| crystal | symmetry | case | method | remark | result |
|---|---|---|---|---|---|
| quartz (SiO2) | P3221, #154 | S–N complex (SO–NO), charge 0, C1 symmetry, atom: the defect's N, with 2 Si as neighbours | PBEsol at r2SCAN's lattice | - | Einstein wavenumber ν̃_E in the stiffest direction with the remaining atoms held fixed 1008 cm⁻¹ |
| Si | - | F–C complex (F_i–C_Si), charge -1, Cs but nearly C2v symmetry, atom: the defect's C, with 4 Si and 1 F as neighbours | r2SCAN meta-GGA | - | Einstein wavenumber ν̃_E in the stiffest direction with the remaining atoms held fixed 622 cm⁻¹; second-highest vibrational wavenumber from the single-atom partial Hessian (all other atoms frozen) 592 cm⁻¹; single-atom vibrational frequency in the softest direction with all other atoms frozen 495 cm⁻¹ |
| monoclinic HfO2 | P21/c | F on O's site, charge +1, at a 3-fold site of O, C1 symmetry, atom: the defect's F, with 3 Hf and 2 O as neighbours | r2SCAN meta-GGA | - | Einstein wavenumber ν̃_E in the stiffest direction with the remaining atoms held fixed 470 cm⁻¹; second-highest vibrational wavenumber from the single-atom partial Hessian (all other atoms frozen) 351 cm⁻¹; single-atom vibrational frequency in the softest direction with all other atoms frozen 210 cm⁻¹ |
| 4H-SiC | - | H–Be complex (H_i–Be_Si), 4H polytype, charge -1, nearly C3v symmetry, atom: the defect's Be, with 1 H and 3 C as neighbours | r2SCAN meta-GGA | - | Einstein wavenumber ν̃_E in the stiffest direction with the remaining atoms held fixed 647 cm⁻¹; second-highest vibrational wavenumber from the single-atom partial Hessian (all other atoms frozen) 639 cm⁻¹; single-atom vibrational frequency in the softest direction with all other atoms frozen 563 cm⁻¹ |
| β-Si3N4 | - | H–C complex (H_i–C_Si), charge -3, C1 symmetry, atom: the defect's C, with 1 H, 2 N and 1 Si as neighbours | r2SCAN meta-GGA | further local modes may be missing | Einstein wavenumber ν̃_E in the stiffest direction with the remaining atoms held fixed 1115 cm⁻¹; second-highest vibrational wavenumber from the single-atom partial Hessian (all other atoms frozen) 828 cm⁻¹; single-atom vibrational frequency in the softest direction with all other atoms frozen 705 cm⁻¹ |
| alpha-Al2O3 | - | H–Cl complex (H_i–Cl_O), charge 0, C1 symmetry, atom: the defect's H, with 2 Al as neighbours | r2SCAN meta-GGA | - | Einstein wavenumber ν̃_E in the stiffest direction with the remaining atoms held fixed 2519 cm⁻¹; second-highest vibrational wavenumber from the single-atom partial Hessian (all other atoms frozen) 1295 cm⁻¹; single-atom vibrational frequency in the softest direction with all other atoms frozen 1282 cm⁻¹ |
| monoclinic ZrO2 | P21/c, #14 | N–Ge complex (NO–GeZr), charge -1, at a 4-fold site of O, C1 symmetry, atom: the defect's N, with 1 Ge, 3 Zr and 3 O as neighbours | PBEsol at r2SCAN's lattice | - | Einstein wavenumber ν̃_E in the stiffest direction with the remaining atoms held fixed 636 cm⁻¹ |